Computed values

* tetragonal Li₂SrCaH₆ (P4/mmm, tetragonal): evGW0 from PBE minimum vertical QP gap in eigenvalue-only self-consistent GW with fixed W (evGW0) 3.72 eV